DFT results

Al$_{3}$Ta (space group I4/mmm, no. 139), disorder due to antisite defects, D022 structure, long-range order parameter 0.00, where 1 is ordered and 0 random, atoms at rest, averaged over directions by PBEsol + Kubo-Greenwood (remark: not checked against measurements; a cell changed shape, which a film might not allow) -> residual resistivity ρ$_{0}$ 123 μΩ cm
TaC (space group Fm-3m, no. 225), random distribution of W on the Ta sublattice, 12.0 per 100 lattice sites, or 24% of the Ta sites, atoms at rest, averaged over directions by PBEsol + Kubo-Greenwood (remark: not checked against measurements; over 15% unsure, as the sampled cells differ) -> residual resistivity ρ$_{0}$ 35.7 μΩ cm, residual electrical resistivity normalized by defect concentration 3.0 μΩ cm per % of sites
Al$_{3}$Sc (space group Pm-3m, no. 221), randomly located scandium vacancy defects (V_Sc), 12.0 per 100 lattice sites, or 48% of the Sc sites, atoms at rest, averaged over directions by r2SCAN + Kubo-Greenwood on PBEsol geometries (remark: not checked against measurements) -> residual resistivity ρ$_{0}$ 70.2 μΩ cm, residual electrical resistivity normalized by defect concentration 5.8 μΩ cm per % of sites
HfSi (space group Pnma), randomly placed Si vacancies, 6.2 per 100 lattice sites, or 12% of the Si sites, atoms at rest, averaged over directions by PBEsol + Kubo-Greenwood (remark: not checked against measurements; spin-orbit coupling, which is left out, would probably raise it) -> residual resistivity ρ$_{0}$ 147 μΩ cm, residual electrical resistivity normalized by defect concentration 24 μΩ cm per % of sites